Calculated properties

[PBEsol] MgO: MgO with 2 B, 1 C and 2 O added, and 2 Mg removed, structure 8e2661: energy referenced to the starting point = 0.68 eV